Crystal  Space group  Case  Method  Result
cubic TiPd2In  Fm-3m  (110)-oriented surface, 6.7 Å film  r²SCAN  work function 4.31 eV
Sr2Au3Ag  Cm  neutral Sr vacancy (site 2 of 2), 24-atom cell, from the pure elements  r²SCAN  formation energy 2.98 eV
orthorhombic Ba2NiPtGe6  Amm2  -  GGA-PBEsol  heat of formation -0.61 eV/atom
hexagonal Sc2FeCo3  P63/mmc  (10-10)-oriented surface, 12.6 Å film  GGA-PBEsol  nearest-neighbor distance averaged over all atoms 2.474 Å; slab thickness between the outermost nuclei 11.32 Å; minimum interatomic distance 2.309 Å